Simulation summary

| Compound | Space group | System | Functional | Remark | Result |
|---|---|---|---|---|---|
| tetragonal Zr-Cu-Au compound Zr6CuAu2(107) surface | I4/mmm, No. 139 | - | DFT (r2SCAN) | - | WF 3.9 eV |
| monoclinic Hf7Ge8 (hafnium germanide) | P21, No. 4 | - | DFT (PBEsol) | - | compression modulus 119 GPa |
| orthorhombic Ta3Be2Si (tantalum beryllium silicide) | Cmcm, No. 63 | (010) surface | DFT (r2SCAN) | - | surface energy γ 3.6 J/m2 |
| La2Pt | Pnma | - | DFT (r2SCAN) | - | shear modulus 15 GPa; modulus of elasticity 42 GPa |
| W2Si | Fddd | - | DFT (r2SCAN) | - | cell volume per atom 14 Å³ per atom |
| monoclinic KAgMgSnO4 | P21/c, No. 14 | - | r²SCAN+rVV10 | no self-trapped carrier was found | self-trapping energy EST of a hole 0.00 eV |
| tetragonal Ti2C (titanium carbide) | I41/amd, No. 141 | (101) surface | DFT (r2SCAN) | - | surface energy γ 2.3 J/m2 |
| tetragonal TaIr2AlSb2 (tantalum iridium aluminum antimonide) | I-42d, No. 122 | - | r²SCAN+rVV10 | - | compression modulus 178 GPa |
| Rb2Hf4Zr2C3O6 | P21/c | - | DFT (r2SCAN) | - | compression modulus 111 GPa |
| CaPb2MgO6 | R-3 | - | DFT (r2SCAN) | - | compression modulus 127 GPa |
| monoclinic Al2GeO5 | C2/c, No. 15 | F interstitial | r²SCAN, against HSE06's band edges | - | acceptor level above the VBM 2.67 eV; distance of the deepest charge transition level from the closer band edge 2.67 eV |
| orthorhombic PrIr2B2 (praseodymium iridium boride) | Fddd, No. 70 | - | DFT (r2SCAN) | 4f moments left out | magnetic moment 0.0 μB per atom |
| tetragonal La2ZnSiN4 | I-4, No. 82 | - | hybrid DFT (HSE06) | - | theoretical band-gap energy 3.0 eV |
| triclinic RbKNa2Bi2Si2O7(CO3)2 | P1, No. 1 | - | r²SCAN+rVV10 | - | calculated density 4.63 g/cm^3; energy above the convex hull of competing phases 46 meV per atom; cohesive energy (E_coh) 5.16 eV per atom |
| La2HgPdO6 | P21/c | - | DFT (r2SCAN) | - | magnetic moment 0.0 μB per atom |
| hexagonal Hf2GeTe2 | P63/mmc, No. 194 | - | r²SCAN+D4 | - | magnetic moment 0.0 μB per atom |
| rhombohedral LaSiTe3 | R-3, No. 148 | - | r²SCAN+rVV10 | - | magnetic moment 0.0 μB per atom |
| half-Heusler TiFeSb(110) surface | - | slab: large | DFT (r2SCAN) | - | Ead of N using r²SCAN -1.67 eV |
| orthorhombic Ga2GeO5 | Pnnm, No. 58 | - | HSE06 with spin-orbit coupling where it matters, at 300 K | - | density of states effective mass for electrons mde with the HSE06 hybrid functional 0.32 m₀ |
| Cs2Ni5Co2O6(AsO4)2 | P-1 | (001) surface | r²SCAN+U+rVV10 | - | ionization potential (IP) 2.8 eV |
| TiMoN2 | Pmm2 | (100) surface | DFT (r2SCAN) | - | WF 4.7 eV |
| triclinic Ca-Ni-Au compound Ca4NiAu7(010) surface | P1, No. 1 | no spin | DFT (r2SCAN) | - | surface energy γ 0.8 J/m2 |
| trigonal MgGe2TeSe2 | P-3m1, No. 164 | - | r²SCAN+rVV10 | - | compression modulus 62 GPa |
| Ni12Zn4C3 | Im-3m | - | DFT (r2SCAN) | - | magnetic moment 0.1 μB per atom |